Simulation summary

Compound & Space group & System & Theory & Remark & Core-level Hf 4f binding-energy shift (relative to the perfect crystal) [eV] \\
\hline
monoclinic HfO2 & P21/c & interstitial F, charge -1, atom: Hf with 7 O at 2.05 to 2.29 Å and 1 F at 2.14 Å, 2.1 Å from the defect & PBEsol ΔSCF on r2SCAN geometries & such values missed their lab check, which had only other elements; the frozen core may make Hf's shifts 10 to 20% too large & -0.18 \\